Computed values

Calculations on NbN (space group Fm-3m) (in compression along [111], other stresses relaxed) with r2SCAN (remark: in r2SCAN the structure is unstable, or nearly so, even before it's strained) yield a dilatation ΔV/V0 at an applied compressive strain of 20% of -4.1 %.

Calculations on Sr,W-codoped polar orthorhombic ZrO2 (Pca2₁) with 6.25% Sr and 6.25% W on the cation sites (cell and ions relaxed to zero stress, single Zr28Sr2W2O64 SQS cell, single-domain state, 1 along the long axis, 3 along P measured from the fluorite phase) with r2SCAN+rVV10 (remark: not checked against measurements) yield an elastic stiffness constant C11 of 310 GPa, an elastic stiffness constant C22 of 353 GPa, an elastic stiffness constant C33 of 340 GPa, an elastic stiffness constant C23 of 117 GPa, an elastic stiffness constant C13 of 94 GPa and an elastic stiffness constant C12 of 121 GPa.

With optB88-vdW//rev-vdW-DF2, we obtain for the reaction Ru(MeCp)2* → Ru(cyclo[C(CH2)CHCHCHCH])(MeCp)* + H* on Ru(0001) precovered with 7.5 O per nm² (surface cell area 1.59 nm²) (remark: the same calculation in rev-vdW-DF2 missed its lab check on clean surfaces' barriers; the barrier may be too high, as the path starts above the reactants' lowest state; any barrier to entering the layer is left out) a transition-state energy relative to the gas-phase reactant of -0.43 eV.

With HISS, we obtain for interstitial As in zinc-blende GaAs (space group F-43m) (net spin 0 μB at charge +1 and 1 μB at charge 0, in a metastable form at charge 0) (remark: this method missed its lab check) a (+/0) donor level above the valence band of 1.20 eV and a (+/0) donor level below the conduction band of 0.51 eV.